Simulation summary

| Crystal | Space group | Theory | Result |
|---|---|---|---|
| CmH2At | R-3m | hybrid DFT (HSE06) | theoretical Eg (direct) 2.91 eV; theoretical energy gap including spin-orbit interaction 1.96 eV |
| TlKBr4 | Pnna | hybrid DFT (HSE06) | theoretical Eg (direct) 2.80 eV; theoretical energy gap including spin-orbit interaction 2.65 eV; theoretical lowest direct energy gap with spin–orbit effects 2.65 eV |